Calculated properties

## gaseous Ti(NCO)(OMe)3, name: (isocyanato)trimethoxotitanium
G0W0@ωB97X-D3(BJ)//ωB97X-D3(BJ) results
remark: not checked against measurements
binding energy of the occupied level numbered 7 from the HOMO, degenerate sets counted once: 15.5 eV
binding energy of the occupied level numbered 8 from the HOMO, degenerate sets counted once: 15.8 eV
binding energy of the occupied level numbered 9 from the HOMO, degenerate sets counted once: 15.8 eV
binding energy of the occupied level numbered 10 from the HOMO, degenerate sets counted once: 16.0 eV
binding energy of the occupied level numbered 11 from the HOMO, degenerate sets counted once: 16.8 eV
binding energy of the occupied level numbered 12 from the HOMO, degenerate sets counted once: 22.3 eV

## HfAl2O5 (amorphous), one triplet O2 molecule, at the minimum-energy site of one simulation cell, centre 0.89 Å from the closest atom of the guest-free glass, closest contact O···Hf = 2.43 Å
r²SCAN on r²SCAN+rVV10 geometries results
remark: not checked against measurements; a learned potential made the glass; bonds of the glass change; the search can miss sites where the gas takes an electron or reacts
incorporation energy E_inc (free-gas reference, negative means bound): 0.99 eV

## an extra Ag atom in organosilicate glass (SiCOH) with one methyl group to each Si, mean over cells' lowest sites
r2SCAN meta-GGA results
remark: not checked against measurements; the glass is a bond-switching model; inside a band
(1+/2+) CTL above the VBM: -1.11 eV

## gaseous AlH2I, name: dihydridoiodoaluminium
binary-encounter-Bethe (BEB) theory on G0W0 levels//ωB97X-D3(BJ) results
remark: not checked against measurements
electron energy at which the ionization cross section peaks: 52 eV

## amorphous SiO2 with 4.1 OH per nm², band of the Si-C stretch of CH2 bonded to C and Si (mixed with the skeletal bend at Si bonded to C, two Cl and O; one mode per cell) at the reacting site before the step O-H* + O-Si(nPr)Cl2* → (O)2Si(nPr)Cl* + HCl (earlier: Si(nPr)Cl3 binds at O-H and loses Cl as HCl), 1.5 nm² cell
r²SCAN+rVV10 results
remark: such values missed their lab check in r2SCAN+rVV10; one small patch, and a learned potential made the glass
ν̃_harm: 776 cm^-1

## amorphous Si3N4 surface terminated with 4.3 NH2 and 4.3 NH groups per nm², band of the symmetric C-H stretch of CH3 bonded to N (mixed with the C-H stretch of CH3 bonded to N; the lower in wavenumber of 2 such; 4 modes per cell) at the reacting site after the step N-H* + Hf(NMe2)4 → N-Hf(NMe2)3* + HNMe2, 1.2 nm² surface cell
DFT (PBEsol) results
remark: not checked against measurements; one small patch, and a learned potential made the glass; the product may have lower forms
IR intensity per cell with the field normal to the surface: 150 km/mol

## amorphous InGaZnO4, O atom (bonded to 1 In and 2 Ga; 3.30 Å from the defect) at interstitial H (charge -1; as a hydroxyl; nearest metals Ga at 2.6 Å, Ga at 2.7 Å, In at 2.9 Å, Ga at 3.0 Å and Ga at 3.4 Å)
HSE06 on r²SCAN geometries results
remark: such values missed their lab check; a learned potential made the glass; metals trap two of the electrons, and in HSE06 such forms are almost never as stable as charge +1; includes a lasting rearrangement of the glass
¹⁷O QCC (C_Q): 5.46 MHz

## O vacancy plus H close to the interface between HfO2 and the (0001) face of GaN, GaN(0001)/a-HfO2, Ga face, interface 1, distance 0.8 Å into a-HfO2
HISS results
remark: one site in one model; the passivant doesn't stay bonded at the defect; includes a wider rearrangement of the stack; the same calculation in HSE06 missed its lab check
Et − Ev (+3/+1), GaN: 1.83 eV

## O vacancy near the amorphous SiO2/β-Ga2O3(-201) interface, 1.7 Å into β-Ga2O3 from interface 2, site bonded to 3 Ga
TASK results
remark: one site in one model; shallow levels aren't counted; a nearby site is lower; a lower state of another sort isn't counted; includes a wider rearrangement of the stack
stable defect charge with Fermi energy at the valence band top of β-Ga2O3: 2 e
thermodynamically stable charge state with Fermi level at the conduction band edge of β-Ga2O3: 0.00 e

## GaP, S–vacancy defect pair (S_P–Va_Ga), lowest-energy structure taken separately for each charge
HSE06 hybrid DFT results
remark: not checked against measurements
relaxation volume at charge -1, Fermi level at the top of the valence band: -9.3 Å3
relaxation volume at charge -1, Fermi level at the bottom of the conduction band: -6.1 Å3
minimum dE_f/dε over defect orientations for biaxial tensile strain in the (001) plane, q = -1, EF at the VBM: 37 meV/%
largest (most positive) strain derivative of the formation energy among defect orientations, (001) biaxial tension, charge state -1, Fermi level at the valence band maximum: 69 meV/%
strain derivative of the defect formation energy for uniaxial stress along [110] (tensile strain positive), charge state -1, EF at the VBM, minimum over defect orientations: 9 meV/%
formation energy change per unit tensile strain under [110] uniaxial stress, highest value over orientations, q = -1, EF at the valence band maximum: 59 meV/%

## orthorhombic HfO2 in Pca2_1, F–La defect pair (F_O–La_Hf), charge +1, spin 1/2, on the O site with 3 Hf at a mean 2.10 Å, about C1 symmetry, nucleus: O with 1 O at 2.07 Å, 2 Hf at 2.09 to 2.10 Å and 1 La at 2.31 Å, with the most spin
HSE06 hybrid DFT results
remark: a lower, rearranged state exists; the electron may be partly the host's own
smallest-magnitude principal value of the ¹⁷O hyperfine tensor: 25.0 MHz
¹⁷O principal hyperfine coupling constant (middle by magnitude): 26.0 MHz
¹⁷O principal hyperfine coupling constant (largest in magnitude): -232 MHz
A_iso^core(¹⁷O): 73.6 MHz

## CuAl2 in I4/mcm, randomly placed Rh atoms on Cu sites, 2.9 per 100 lattice sites, or 9% of the Cu sites, atoms at rest, averaged over directions
r²SCAN + Kubo-Greenwood on PBEsol geometries results
ρ0: 9.1 μΩ cm
specific residual resistivity of the defects ρ0/c: 3.2 μΩ cm per % of sites

## zinc-blende Si0.5Ge0.5, Ga–vacancy defect pair (Ga_Si–Va_Ge), chemically ordered alloy, total spin moment of 0 μ_B in the +1 charge state and 1 μ_B in the 0 charge state
HSE06 hybrid DFT results
remark: the same atoms are lower as another defect
(0/1+) CTL above the VBM: 0.07 eV
(0/1+) CTL below the CBM: 1.03 eV

## Ni in Fm-3m, S trapped at a vacancy, ferromagnetic, vacancies in equilibrium, under 1 bar each of H2S and H2, if no compound forms
r²SCAN on rescaled RPBE geometries results
remark: not checked against measurements; this functional tends to overestimate metals' moments
common logarithm of the equilibrium S-to-host atom ratio in solid solution at 100 °C: -11.1
common logarithm of the equilibrium S-to-host atom ratio in solid solution at 400 °C: -6.4
common logarithm of the equilibrium S-to-host atom ratio in solid solution at 800 °C: -4.1

## the reaction N2H4* → NH2NH* + H* on Rh(211) precovered with 2.8 CH2CHCH2 per nm², 1.07 nm² cell
rev-vdW-DF2 results
remark: this method missed its lab check on clean surfaces' barriers; the layer rearranges into a higher form than its reference, and a lower one may exist
activation barrier for the back reaction starting from separately adsorbed products: 0.93 eV

## NO on 1 ML H-capped Si(110) (one H atop each top Si), molecular adsorbate, areal density 0.80 nm⁻²
rev-vdW-DF2//r²SCAN+rVV10 results
remark: not checked against measurements; at best metastable, as a reacted form is lower in r2SCAN+rVV10
energy of adsorption, negative when adsorption is favorable: -0.12 eV

## cubic-phase TaN (100) surface, bare before adsorption, with 5.2 × 10¹⁴ H atoms/cm² adsorbed, reaction 1/2 H2(g) → H(surface), 0.77 nm² supercell
r²SCAN+rVV10 results
remark: not checked against measurements; r2SCAN+rVV10's magnetism here may be an artefact; the slab may be too thin; the starting surface has a lower form
avg. reaction energy, zero to current coverage: -0.41 eV
average reaction energy from 2.6 per nm² to this coverage: -0.36 eV

## Pt on Ti's site in amorphous TiB2, mean over sites
RPBE on r²SCAN geometries results
remark: not checked against measurements; a learned potential made the glass; sites were chosen for an easy hop of the host's atom
activation barrier for a jump into an adjacent vacant Ti site: 0.94 eV

## reaction RhCl(CO)2* → RhCl(CO)* + CO* on Si-terminated MnP-type RhSi(011) (axes b < a < c) precovered with 3.8 N(CH3)2 per nm², supercell area of 1.58 nm²
r²SCAN+rVV10//rev-vdW-DF2 results
remark: the same calculation in rev-vdW-DF2 missed its lab check on clean surfaces' barriers
energy barrier for the surface reaction from the adsorbed initial state: 1.04 eV
transition-state energy referenced to the vapour-phase reactant: -2.70 eV
ΔETS relative to the clean surface (gas-phase reference for both): 0.58 eV

## V_N near the interface of coherently strained Al0.25Ga0.75N on GaN(0001), 4.2 Å into the GaN from interface 1, the Ga face, (0001), of GaN against Al0.25Ga0.75N, total charge +1, reaction: the N vacancy + H2 → 2 H on its cations
HISS results
remark: one path at one site in one model; not checked against measurements
energy barrier from the initial state to the transition state: 0.18 eV
reverse activation energy: 2.16 eV
ΔE = E_final − E_initial: -1.98 eV

## O vacancy near the interfaces of Hf0.5Zr0.5O2 over SiO2 on Si(001), 0.9 Å into amorphous SiO2 from interface 2 = first SiO2/Hf0.5Zr0.5O2 boundary, 1 Si + 1 Zr coordinated site
HSE06 hybrid DFT results
remark: one site in one model
total spin magnetic moment (q = 0): 0.00 μ_B
smallest Si-Zr spacing across the vacancy for defect charge 0: 3.38 Å

## surface-hydroxylated α-Al2O3(1-102) with both non-bridging (4.1 nm⁻²) and bridging (4.1 nm⁻²) OH, band of the bend of OH bonded to three Al (the highest in wavenumber of 4 such; 2 modes per cell) at the reacting site after the step O-H* + SiMe3(NMe2) → O-SiMe3* + HNMe2, 1.2 nm² surface cell
r²SCAN+rVV10 results
remark: such values missed their lab check in r2SCAN+rVV10; the product may have lower forms
intensity-weighted band centre (harmonic): 1223 cm^-1
harmonic frequency of the deuterated isotopologue (D replacing H): 900 cm^-1

## gas-phase ion-pair formation e⁻ + PdCpH → PdCp⁺ + H⁻ + e⁻
ωB97M-V//ωB97X-D3(BJ) results
remark: not checked against measurements
thermochemical threshold at 0 K: 8.55 eV

## added oxygen atom in amorphous NbN, in one cell, at the highest saddle of the easiest endless path, with nearby atoms Nb 1.97, Nb 2.06, Nb 2.10, Nb 2.35 Å away
r2SCAN meta-GGA results
remark: a learned potential made the glass
Bader atomic charge q(O): -1.25 e
approximate partial atomic volume of oxygen: 14.0 Å3
displacement of the most displaced host atom (N): 0.92 Å